DFT results

According to DFT (r2SCAN), A15 V3Pd (space group Pm-3n) has a stiffness matrix element C$_{11}$ of 361 GPa, a stiffness matrix element C$_{12}$ of 95.8 GPa and a stiffness matrix element C$_{44}$ of 71.4 GPa.

At the DFT (r2SCAN) level, Sr$_2$Pt$_4$SnAs$_3$ (space group P-4m2) shows a N(E$_F$) with SOC of 0.56 per eV per atom.